Relaxed structures from a DFT study of interstitial H in amorphous Ga-Zn oxide (Ga:Zn = 1:1)

They can include metastable forms and reference structures, such as a clean host or a free molecule. Learned potentials proposed many of the starting structures, and made any amorphous part.

A periodic cell (Ga36HO90Zn36, charge +1), relaxed in r2SCAN:
163
Lattice="12.6413 0 0 0 12.6413 0 0 0 12.6413" pbc="T T T"
O 11.325 1.404 0.082
O 7.983 12.029 0.169
Ga 10.446 2.93 0.358
O 5.639 9.817 0.372
Zn 8.892 7.829 0.493
O 3.892 2.563 0.579
O 11.464 4.47 0.665
Ga 4.19 10.892 0.935
O 8.904 5.592 0.969
O 6.356 4.424 1.127
O 2.587 7.533 1.083
Ga 11.565 9.266 1.082
Zn 12.291 0.239 1.21
Zn 7.685 0.993 1.26
O 11.108 11.141 1.32
Zn 2.619 1.159 1.444
O 10.778 7.598 1.513
O 9.071 2.732 1.627
H 1.884 7.116 1.603
Zn 6.318 8.249 1.608
Zn 7.235 10.862 1.575
O 1.355 12.282 1.649
Ga 5.301 3.011 1.69
O 8.083 9.093 1.841
Ga 10.842 5.821 1.914
Ga 8.01 4.368 2.062
O 5.491 11.655 2.162
O 0.397 9.235 2.308
O 1.456 2.595 2.498
O 3.237 10.263 2.518
O 6.615 1.987 2.569
Ga 1.445 10.748 2.625
O 12.635 5.794 2.69
O 8.495 12.168 2.753
Zn 3.546 8.374 2.88
Ga 10.286 11.733 2.916
O 11.35 0.621 3.087
Zn 10.16 2.158 3.135
Ga 0.625 4.125 3.131
O 3.617 0.999 3.163
O 9.836 4.921 3.234
O 5.377 7.866 3.165
O 4.431 3.583 3.32
Zn 0.488 7.564 3.445
Zn 9.015 9.002 3.533
O 7.2 4.844 3.665
Ga 4.699 12.289 3.658
Ga 2.836 2.594 3.829
O 10.491 10.246 3.907
O 11.802 3.201 4.034
O 2.385 7.316 3.967
Ga 7.074 1.792 4.302
O 2.003 4.279 4.413
O 0.948 11.248 4.401
Zn 7.665 11.485 4.394
Zn 12.587 1.383 4.513
Ga 5.633 4.344 4.518
O 9.643 7.477 4.471
O 7.394 9.65 4.537
O 8.904 1.824 4.571
Zn 8.43 5.972 4.596
O 6.216 0.165 4.801
Ga 10.704 4.474 4.8
Ga 6.184 8.338 4.763
Ga 2.907 5.819 4.861
Zn 12.052 10.181 4.969
O 1.887 1.507 5.218
O 12.623 8.308 5.218
O 3.852 11.692 5.295
O 4.647 5.584 5.42
O 6.358 2.945 5.532
Ga 2.064 12.256 5.456
O 11.665 5.825 5.561
O 7.163 6.991 5.721
Ga 10.936 7.596 5.72
O 8.986 11.799 5.766
Ga 9.671 0.851 5.951
O 11.486 0.858 6.054
O 9.289 4.41 6.054
O 4.957 8.45 6.104
Zn 5.3 0.051 6.486
O 2.107 6.196 6.537
Zn 1.549 8.157 6.494
Zn 4.168 10.054 6.583
O 10.859 9.539 6.717
Zn 7.757 3.136 6.912
Zn 5.422 6.704 6.947
Zn 0.28 5.751 7.006
Ga 9.245 10.505 7.006
Zn 2.53 1.9 7.223
Ga 8.144 7.507 7.245
O 2.38 9.721 7.159
O 1.427 12.406 7.187
O 9.923 6.987 7.285
O 8.812 1.582 7.389
O 3.549 3.55 7.417
Ga 10.158 5.157 7.546
O 7.959 9.288 7.558
Zn 12.359 1.008 7.726
O 4.329 0.994 7.833
O 11.814 4.429 7.904
Ga 2.999 5.175 7.884
O 5.343 11.114 7.861
O 0.229 7.577 8.016
Ga 11.758 9.035 8.294
Ga 1.704 10.975 8.316
O 1.053 2.158 8.418
O 6.598 3.536 8.431
O 4.213 6.393 8.444
O 7.034 6.563 8.356
O 9.329 11.494 8.537
Zn 4.849 2.808 8.693
Zn 6.488 9.77 8.759
Ga 9.268 0.639 8.925
O 9.209 4.537 8.972
O 0.161 10.37 9.032
Ga 0.458 3.699 9.082
O 1.626 5.118 9.126
Ga 4.489 12.258 9.096
O 10.975 1.407 9.232
Ga 7.383 4.988 9.173
O 2.859 11.59 9.649
Zn 0.971 6.914 9.719
O 10.627 8.801 9.674
Zn 10.396 3.224 9.802
O 5.35 8.626 10.013
Ga 4.205 7.202 10.074
Zn 9.411 10.263 10.105
O 8.143 1.075 10.254
O 4.137 2.513 10.502
O 7.457 10.191 10.511
O 5.413 12.607 10.591
O 12.175 3.569 10.654
O 2.48 7.62 10.716
Zn 11.68 0.712 10.937
Zn 12.27 10.681 10.916
O 10.592 11.667 10.935
O 7.263 4.743 11.008
Zn 7.235 12.175 11.034
O 12.32 6.532 11.135
Zn 7.541 2.655 11.174
O 9.481 6.85 11.306
Ga 11.003 7.901 11.26
O 4.43 5.838 11.369
O 0.659 12.31 11.389
O 9.443 3.449 11.543
Ga 6.357 9.021 11.505
Ga 2.386 11.818 11.489
Zn 3.191 3.652 11.646
Ga 4.806 1.33 11.811
Ga 8.923 5.243 11.771
Ga 12.616 4.873 11.886
O 12.551 9.095 12.057
Zn 1.791 8.76 12.239
O 1.749 4.678 12.291
Zn 6.062 5.671 12.34
Zn 2.788 6.265 12.275
O 10.033 9.26 12.327
O 2.88 10.275 12.339
O 6.436 1.846 12.524
O 6.848 7.495 12.492
O 3.643 0.025 12.631
Zn 9.708 11.255 12.585

A periodic cell (Ga36HO90Zn36, charge +1), relaxed in HSE06:
163
Lattice="12.6413 0 0 0 12.6413 0 0 0 12.6413" pbc="T T T"
O 11.351 1.429 0.093
O 7.987 12.031 0.18
Ga 10.447 2.939 0.356
O 5.641 9.819 0.368
Zn 8.903 7.832 0.495
O 3.9 2.538 0.596
O 11.459 4.48 0.65
Ga 4.186 10.877 0.934
O 8.901 5.585 0.966
O 6.35 4.422 1.121
O 2.569 7.497 1.066
Ga 11.569 9.268 1.081
Zn 12.272 0.251 1.254
Zn 7.677 1 1.258
O 11.098 11.141 1.341
Zn 2.625 1.132 1.454
O 10.793 7.592 1.502
O 9.079 2.741 1.628
H 1.876 7.062 1.576
Zn 6.334 8.264 1.605
Zn 7.232 10.869 1.585
O 1.346 12.274 1.637
Ga 5.298 3.02 1.698
O 8.093 9.1 1.843
Ga 10.848 5.82 1.91
Ga 8.004 4.37 2.051
O 5.472 11.637 2.175
O 0.38 9.246 2.324
O 1.459 2.603 2.496
O 3.223 10.231 2.491
O 6.61 1.992 2.57
Ga 1.45 10.746 2.618
O 12.636 5.781 2.691
O 8.483 12.166 2.767
Zn 3.541 8.342 2.855
Ga 10.269 11.739 2.925
O 11.332 0.625 3.1
Ga 0.628 4.121 3.139
O 5.377 7.862 3.149
O 3.611 0.995 3.175
Zn 10.15 2.172 3.153
O 9.848 4.928 3.231
O 4.433 3.575 3.326
Zn 0.491 7.56 3.447
Zn 9.006 9.01 3.55
O 7.2 4.847 3.652
Ga 4.706 12.3 3.665
Ga 2.831 2.591 3.823
O 2.384 7.29 3.947
O 10.472 10.27 3.934
O 11.803 3.211 4.042
Ga 7.073 1.797 4.3
O 2.01 4.272 4.409
O 0.964 11.254 4.391
Zn 7.664 11.491 4.418
Zn 12.57 1.396 4.54
Ga 5.638 4.348 4.51
O 9.64 7.481 4.477
O 7.365 9.658 4.512
O 8.896 1.808 4.579
Zn 8.432 5.964 4.604
Ga 6.175 8.335 4.748
O 6.209 0.178 4.805
Ga 10.718 4.5 4.795
Ga 2.905 5.812 4.859
Zn 12.068 10.173 4.929
O 1.888 1.505 5.22
O 12.62 8.312 5.219
O 3.852 11.695 5.293
O 4.644 5.578 5.41
O 6.372 2.959 5.524
Ga 2.066 12.258 5.458
O 11.665 5.842 5.571
O 7.162 7.003 5.71
Ga 10.928 7.609 5.727
O 8.972 11.799 5.796
Ga 9.662 0.847 5.961
O 9.297 4.418 6.035
O 11.472 0.862 6.068
O 4.956 8.454 6.088
Zn 5.292 0.043 6.491
O 2.104 6.195 6.528
Zn 1.542 8.157 6.5
Zn 4.167 10.05 6.587
O 10.851 9.521 6.728
Zn 7.743 3.117 6.934
Zn 5.412 6.711 6.935
Zn 0.273 5.762 7.022
Ga 9.254 10.499 7.018
Zn 2.533 1.921 7.218
Ga 8.133 7.509 7.237
O 2.382 9.719 7.162
O 1.418 12.393 7.183
O 9.907 6.983 7.28
O 8.813 1.574 7.401
O 3.55 3.566 7.443
Ga 10.148 5.158 7.533
O 7.96 9.288 7.556
Zn 12.359 0.994 7.738
O 4.324 0.996 7.836
O 11.797 4.428 7.897
Ga 2.996 5.193 7.882
O 5.341 11.119 7.861
O 0.227 7.583 8.017
O 7.029 6.55 8.335
Ga 11.757 9.035 8.298
Ga 1.706 10.971 8.314
O 1.045 2.172 8.396
O 4.199 6.419 8.436
O 6.594 3.53 8.456
O 9.352 11.489 8.542
Zn 4.837 2.807 8.714
Zn 6.5 9.786 8.767
Ga 9.279 0.63 8.932
O 9.2 4.527 8.95
O 0.166 10.364 9.025
Ga 0.447 3.703 9.063
O 1.601 5.129 9.09
Ga 4.488 12.263 9.094
O 10.977 1.402 9.244
Ga 7.384 4.99 9.17
O 2.868 11.58 9.641
Zn 0.973 6.919 9.72
O 10.643 8.801 9.687
Zn 10.398 3.23 9.795
O 5.362 8.64 10.014
Ga 4.213 7.226 10.065
Zn 9.423 10.259 10.112
O 8.15 1.07 10.249
O 4.115 2.487 10.519
O 7.467 10.196 10.519
O 12.177 3.587 10.639
O 5.415 12.604 10.583
O 2.486 7.623 10.707
Zn 12.275 10.681 10.91
Zn 11.688 0.708 10.957
O 7.281 4.753 11.003
O 10.595 11.666 10.95
Zn 7.239 12.182 11.044
O 12.335 6.544 11.146
Zn 7.548 2.655 11.164
O 9.507 6.841 11.314
Ga 11.014 7.903 11.272
O 4.46 5.885 11.359
O 0.679 12.306 11.351
O 9.449 3.453 11.541
Ga 6.365 9.027 11.506
Ga 2.396 11.808 11.479
Zn 3.142 3.578 11.683
Ga 4.813 1.314 11.813
Ga 8.931 5.245 11.774
Ga 12.613 4.879 11.877
O 12.558 9.102 12.066
Zn 2.806 6.248 12.243
Zn 1.799 8.75 12.238
O 1.744 4.674 12.274
Zn 6.079 5.682 12.331
O 10.046 9.26 12.332
O 2.884 10.27 12.329
O 6.441 1.841 12.508
O 6.867 7.509 12.488
O 3.649 0.011 12.624
Zn 9.712 11.252 12.596

A periodic cell (Ga36HO90Zn36, charge +1), relaxed in r2SCAN:
163
Lattice="12.6413 0 0 0 12.6413 0 0 0 12.6413" pbc="T T T"
O 11.335 1.437 0.044
O 7.953 12.016 0.142
Ga 10.453 2.953 0.342
Zn 8.834 7.9 0.443
O 5.61 9.815 0.366
O 3.855 2.594 0.565
O 11.443 4.528 0.647
Ga 4.177 10.916 0.93
O 8.835 5.529 0.994
O 6.276 4.422 1.111
Ga 11.541 9.307 1.064
Zn 12.264 0.259 1.187
Zn 7.633 0.962 1.25
O 2.383 7.567 1.296
O 11.068 11.187 1.293
Zn 2.622 1.191 1.424
O 10.834 7.581 1.495
O 9.093 2.729 1.616
Zn 6.264 8.249 1.623
Zn 7.217 10.845 1.55
O 1.339 12.352 1.629
Ga 5.245 3 1.697
Ga 10.627 5.82 1.81
H 0.787 5.888 1.793
O 8.049 9.073 1.837
Ga 7.902 4.242 2.021
O 5.503 11.692 2.121
O 0.357 9.378 2.302
O 6.679 2.095 2.55
O 1.486 2.559 2.564
O 0.253 5.776 2.602
O 3.253 10.355 2.582
Ga 1.455 10.847 2.632
O 8.447 12.181 2.737
Zn 3.455 8.321 2.766
Ga 10.243 11.768 2.887
O 11.322 0.648 3.064
O 3.655 0.987 3.137
Zn 10.155 2.201 3.154
O 5.301 7.874 3.168
Ga 0.677 4.044 3.254
O 9.926 4.915 3.262
Zn 0.699 7.729 3.317
O 4.445 3.563 3.355
Zn 8.974 9.028 3.543
O 7.224 4.812 3.645
Ga 4.636 12.194 3.633
Ga 2.886 2.547 3.878
O 10.443 10.287 3.886
O 11.845 3.191 4.09
Ga 7.061 1.764 4.291
O 2.432 7.467 4.256
O 9.653 7.487 4.414
O 0.898 11.351 4.396
Zn 7.631 11.474 4.386
Zn 12.603 1.293 4.493
O 2.069 4.283 4.464
Ga 5.661 4.341 4.534
Zn 8.458 5.976 4.509
O 7.324 9.642 4.501
O 8.896 1.814 4.571
O 6.18 0.153 4.768
Ga 6.139 8.3 4.765
Ga 10.753 4.48 4.851
Ga 2.945 5.834 4.942
Zn 12.014 10.228 4.946
O 12.62 8.365 5.113
O 1.923 1.488 5.245
O 3.844 11.659 5.306
O 4.701 5.594 5.441
O 11.798 5.852 5.433
O 6.374 2.929 5.533
Ga 2.067 12.233 5.51
Ga 10.989 7.583 5.617
O 7.193 6.97 5.651
O 8.944 11.794 5.764
Ga 9.669 0.831 5.941
O 11.486 0.813 6.039
O 9.34 4.406 6.079
O 5.026 8.428 6.207
Zn 1.623 8.161 6.284
Zn 5.292 0.034 6.468
O 2.153 6.169 6.615
Zn 4.17 10.022 6.605
O 10.867 9.56 6.693
Zn 7.777 3.118 6.898
Zn 0.288 5.824 7
Zn 5.432 6.676 7.024
Ga 9.246 10.498 6.996
O 2.353 9.733 7.091
Zn 2.537 1.909 7.239
O 9.97 6.986 7.201
Ga 8.177 7.498 7.154
O 1.415 12.399 7.226
O 8.835 1.579 7.387
O 3.572 3.543 7.425
O 7.972 9.264 7.538
Ga 10.158 5.177 7.587
Zn 12.36 1.002 7.713
O 4.329 0.976 7.825
O 11.833 4.479 7.869
O 5.349 11.089 7.862
Ga 3.003 5.144 7.962
O 0.267 7.598 7.983
O 7.086 6.545 8.29
Ga 11.754 9.01 8.265
Ga 1.694 10.933 8.316
O 1.03 2.187 8.387
O 6.635 3.51 8.433
O 9.301 11.489 8.527
O 4.273 6.292 8.563
Zn 4.87 2.794 8.691
Zn 6.473 9.698 8.735
Ga 9.269 0.63 8.925
O 9.228 4.581 9.025
O 0.147 10.346 9.026
Ga 0.441 3.723 9.069
Ga 4.482 12.234 9.083
O 10.972 1.412 9.222
Ga 7.38 4.988 9.159
O 1.637 5.11 9.205
O 2.865 11.538 9.647
Zn 0.996 6.964 9.722
O 10.607 8.781 9.652
Zn 10.38 3.209 9.82
O 5.324 8.554 10.022
Zn 9.395 10.25 10.079
Ga 4.12 7.164 10.166
O 8.149 1.068 10.259
O 4.148 2.597 10.502
O 7.426 10.169 10.493
O 5.4 0.012 10.562
O 12.157 3.582 10.645
O 2.443 7.643 10.799
Zn 11.693 0.706 10.912
Zn 12.275 10.664 10.904
O 10.593 11.662 10.898
O 7.225 4.768 10.998
Zn 7.203 12.165 11.006
O 12.266 6.531 11.056
Zn 7.517 2.643 11.165
Ga 11.005 7.917 11.255
O 9.462 6.876 11.394
O 0.654 12.301 11.362
O 9.41 3.462 11.548
O 4.304 5.791 11.504
Ga 6.312 9.016 11.497
Ga 2.377 11.802 11.481
Zn 3.262 3.836 11.635
Ga 4.767 1.373 11.785
Ga 12.623 4.908 11.846
Ga 8.882 5.251 11.762
O 12.536 9.092 12.062
Zn 6.02 5.681 12.336
O 10.024 9.288 12.329
O 1.72 4.74 12.366
O 2.834 10.289 12.396
O 6.41 1.847 12.521
O 6.803 7.493 12.5
Zn 1.77 8.728 12.452
Zn 9.692 11.295 12.54
O 3.633 0.044 12.598
Zn 2.768 6.35 12.583

A periodic cell (Ga36HO90Zn36, charge +1), relaxed in HSE06:
163
Lattice="12.6413 0 0 0 12.6413 0 0 0 12.6413" pbc="T T T"
O 11.348 1.455 0.059
O 7.955 12.011 0.151
Ga 10.448 2.961 0.34
Zn 8.842 7.905 0.44
O 5.61 9.814 0.368
O 3.874 2.585 0.573
O 11.442 4.528 0.642
Ga 4.168 10.901 0.935
O 8.839 5.526 0.984
O 6.281 4.415 1.104
Ga 11.544 9.307 1.061
Zn 12.249 0.269 1.224
Zn 7.617 0.959 1.248
O 2.376 7.548 1.274
O 11.06 11.184 1.312
Zn 2.627 1.177 1.426
O 10.837 7.58 1.486
O 9.098 2.746 1.621
Zn 6.276 8.256 1.623
Zn 7.21 10.847 1.558
O 1.332 12.344 1.625
Ga 5.246 3.01 1.708
Ga 10.625 5.823 1.792
H 0.827 5.92 1.806
O 8.055 9.075 1.836
Ga 7.903 4.253 2.013
O 5.483 11.675 2.135
O 0.339 9.379 2.319
O 3.232 10.316 2.549
O 6.669 2.087 2.552
O 1.496 2.571 2.55
O 0.271 5.777 2.591
Ga 1.455 10.838 2.622
O 8.439 12.178 2.747
Zn 3.447 8.292 2.752
Ga 10.231 11.771 2.895
O 11.308 0.65 3.079
O 3.655 0.994 3.143
Zn 10.145 2.206 3.165
Ga 0.687 4.049 3.236
O 5.301 7.863 3.159
O 9.941 4.937 3.256
Zn 0.683 7.727 3.338
O 4.452 3.563 3.36
O 7.226 4.818 3.632
Zn 8.967 9.032 3.554
Ga 4.659 12.228 3.643
Ga 2.882 2.553 3.867
O 10.425 10.307 3.91
O 11.852 3.212 4.077
O 2.425 7.452 4.245
Ga 7.064 1.773 4.29
O 2.074 4.283 4.447
O 9.651 7.496 4.429
O 0.916 11.344 4.388
Zn 7.637 11.478 4.408
Zn 12.588 1.321 4.514
Ga 5.668 4.351 4.527
Zn 8.465 5.968 4.523
O 7.299 9.649 4.476
O 8.892 1.799 4.578
O 6.183 0.168 4.776
Ga 10.77 4.506 4.838
Ga 6.132 8.299 4.751
Ga 2.94 5.831 4.938
Zn 12.026 10.22 4.911
O 12.614 8.368 5.128
O 1.922 1.49 5.236
O 3.845 11.667 5.296
O 4.694 5.589 5.434
O 6.391 2.946 5.523
O 11.79 5.871 5.456
Ga 2.069 12.239 5.499
O 7.191 6.98 5.642
Ga 10.976 7.6 5.638
O 8.937 11.792 5.793
Ga 9.662 0.826 5.951
O 11.475 0.827 6.049
O 9.352 4.413 6.053
O 5.025 8.432 6.191
Zn 1.616 8.157 6.297
Zn 5.287 0.017 6.477
O 2.146 6.163 6.607
Zn 4.167 10.019 6.603
O 10.857 9.537 6.705
Zn 7.763 3.094 6.918
Zn 0.28 5.83 7.019
Zn 5.42 6.683 7.014
Ga 9.252 10.488 7.01
Ga 8.163 7.498 7.149
O 2.356 9.729 7.097
Zn 2.536 1.919 7.234
O 9.95 6.98 7.206
O 1.415 12.392 7.213
O 8.837 1.567 7.398
O 3.567 3.55 7.442
O 7.967 9.262 7.537
Ga 10.151 5.173 7.568
Zn 12.358 0.991 7.724
O 4.326 0.974 7.826
O 11.819 4.476 7.872
O 5.342 11.089 7.865
Ga 2.998 5.153 7.956
O 0.268 7.603 7.992
O 7.077 6.532 8.272
Ga 11.757 9.012 8.271
Ga 1.697 10.935 8.309
O 1.022 2.196 8.37
O 6.63 3.507 8.449
O 9.321 11.478 8.535
O 4.255 6.308 8.555
Zn 4.861 2.791 8.701
Zn 6.478 9.707 8.746
Ga 9.28 0.616 8.933
O 9.218 4.566 8.998
O 0.149 10.351 9.013
Ga 0.434 3.723 9.06
Ga 4.479 12.237 9.082
O 10.972 1.405 9.234
Ga 7.381 4.988 9.152
O 1.619 5.114 9.177
O 2.866 11.54 9.637
Zn 0.996 6.957 9.731
O 10.627 8.781 9.665
Zn 10.383 3.215 9.812
O 5.331 8.547 10.031
Zn 9.403 10.242 10.091
O 8.149 1.058 10.249
Ga 4.126 7.163 10.165
O 4.146 2.581 10.512
O 7.428 10.167 10.501
O 5.394 0.003 10.561
O 12.157 3.593 10.635
O 2.453 7.634 10.798
Zn 11.697 0.704 10.934
Zn 12.275 10.667 10.894
O 10.591 11.663 10.912
O 7.239 4.778 10.989
Zn 7.199 12.169 11.017
O 12.282 6.535 11.082
Zn 7.524 2.638 11.153
Ga 11.016 7.915 11.265
O 0.667 12.297 11.334
O 9.483 6.867 11.397
O 9.414 3.466 11.543
O 4.316 5.791 11.495
Ga 6.312 9.017 11.502
Ga 2.384 11.803 11.472
Zn 3.27 3.816 11.654
Ga 4.772 1.364 11.788
Ga 12.624 4.901 11.847
Ga 8.886 5.252 11.758
O 12.539 9.101 12.068
Zn 6.029 5.683 12.328
O 10.032 9.287 12.328
O 1.719 4.725 12.353
Zn 1.778 8.731 12.447
O 2.843 10.29 12.376
O 6.419 1.836 12.503
O 6.811 7.497 12.498
O 3.631 0.041 12.594
Zn 2.761 6.339 12.552
Zn 9.697 11.292 12.552
